Simulation summary

Crystal	Space group	Method	Least direct gap within one spin by G0W0 from HSE06 [eV]	Splitting of the conduction edge between the spins by G0W0 from HSE06 [eV]	Band gap by G0W0 from HSE06 [eV]	Splitting of the valence edge between the spins by G0W0 from HSE06 [eV]
orthorhombic SrCu2O3	Cmmm	G0W0@HSE06	4.45	0.00	3.90	0.00
Cu3InO6	Cmmm	G0W0@HSE06	2.24	0.00	2.20	0.00